Computed values

compound; symmetry; system; method; remark; result; experimental value
Pd₂Y₃Si₃(130) surface; Cmcm, no. 63; -; r2SCAN; -; workfunction 3.61 eV; -
MoRu7; P-6m2; -; r2SCAN; -; "volumetric mass density 12.15 g/cm³; E_hull (compound itself excluded from the hull) -11 meV atom⁻¹; cohesion energy 6.25 eV per atom; electronic DOS g(EF) 0.75 per eV per atom"; -
BiLaSrBaO₆; P1̄, no. 2; -; HSE06; with a line 84% as strong at 296 cm⁻¹; wavenumber of the most intense infrared band calculated with HSE06 521 1/cm; -
BaAs₂; Pc, no. 7; -; r2SCAN; -; "volumetric mass density 5.27 g/cm³; E_hull (compound itself excluded from the hull) -1 meV atom⁻¹; cohesion energy 3.57 eV per atom"; -
NbRuSi; Ima2; -; r2SCAN; -; ΔHf -0.71 eV per atom; -
MgBeSn2As4; I-4; -; Boltzmann equation in r2SCAN+rVV10; -; "relative coherence contribution to the lattice thermal conductivity at 300 K (BTE, r2SCAN) 0.27 %; lattice thermal conductivity anisotropy ratio κ_max/κ_min at 300 K (BTE, r2SCAN) 1.10; lattice contribution to the thermal conductivity along the least conducting axis at 300 K, calculated by solving the BTE with the r²SCAN functional 14.98 W/m·K; average phonon linewidth-to-frequency ratio at 300 K from the Boltzmann transport equation with r2SCAN 0.56 %; κl,avg (300 K, phonon BTE, r2SCAN) 15.94 W/m·K"; -
rocksalt PbTe; Fm3̄m, no. 225; -; r2SCAN; -; "λ (r2SCAN, 0.05 holes/atom) 0.40; Allen–Dynes log-average phonon frequency (0.05 holes/atom, r2SCAN) 6.8 meV; r2SCAN superconducting transition temperature from anisotropic theory with 0.05 holes per atom 0.4 K; r2SCAN-calculated critical temperature for superconductivity at a hole doping level of 0.05 per atom 0.3 K"; PbTe (Fm-3m): superconducting temperature = 1.6 K (Tl-doped with 0.5 at.% Na added)
Lu₂Pb₂O₇; Fd3̄m, no. 227; -; r2SCAN; -; "lattice thermal conductivity κa at 300 K from r2SCAN BTE calculations 2.72 W/m·K; b-axis lattice thermal conductivity at 300 K from the Boltzmann transport equation with r2SCAN 2.72 W/m·K; lattice contribution to the c-axis thermal conductivity at 300 K from Boltzmann transport theory at the r2SCAN level 2.72 W/m·K; Λ50 at 300 K (phonon BTE, r2SCAN) 35.4 nm; isotopically pure average lattice thermal conductivity at 300 K (r2SCAN, BTE) 2.72 W/m·K; four-phonon contribution to the total scattering rate of heat-carrying phonons at 300 K (BTE, r2SCAN) 10.1 %"; -
B3 MgO; -; -; HSE06; -; magnetic moment 0.00 μB/atom; -
VCrMg₃₀O₃₂; P4/mmm, no. 123; -; r2SCAN+U; -; "rigidity modulus 118 GPa; Young's modulus 285 GPa"; -
CdAs₂; I4₁22, no. 98; bands: hse06, direction: fastest, kelvin: 300, field: 100, length: 50, height: 0.31; ensemble Monte Carlo (on r2SCAN's valleys corrected by HSE06, with an input set by hand); with an input chosen by hand; MC-simulated electron mobility μn along the applied field 750 cm² V⁻¹ s⁻¹; -
scheelite-type TcAgO₄(213) surface; I4₁/a, no. 88; -; r2SCAN; -; surface energy γ 0.28 J m-2; -
ordered Cd₀.₈Zn₀.₂Se; R3m, no. 160; -; r2SCAN+rVV10, without spin-orbit coupling, averaged at 300 K, over all directions; -; avg. mh* 0.847 m_0; -
Cu2HgSnSeS3; Cm; temperature: 300, mass of: Hg, mass: 112.4; Boltzmann equation in r2SCAN, with Hg's mass set to 112.4; -; "average frequency-normalised phonon broadening at 300 K from Boltzmann transport in r2SCAN with a modified mass for one element 3.78 %; relative coherence contribution to the lattice thermal conductivity at 300 K (BTE, r2SCAN, one element's mass changed) 4.08 %; relative weight of four-phonon processes in the scattering of heat-conducting phonons at 300 K after changing the mass of one atomic species (r2SCAN Boltzmann transport) 28.9 %; mean free path Λ50 at which the normalized cumulative κ_lat reaches 0.5 (r²SCAN BTE, one element's mass modified, T = 300 K) 91.9 nm"; -
SnZrO₄; Cmmm, no. 65; gap: own, wavelength: 589, thickness: 500; r2SCAN with independent particles and PBE0's gap; -; "spread of the absorption onset energy E_onset between polarisations 1.00 eV; linear absorption coefficient at a wavelength of 589 nm 0.00 per μm; photovoltaic efficiency limit for an absorber thickness of 500 nm 0.0 %; IPA optical dielectric constant 3.76; Abbe number (νd) 48.2"; -
MoTi; Pm3̄m, no. 221; -; r2SCAN; -; cell volume per atom 15.7 Å³ per atom; -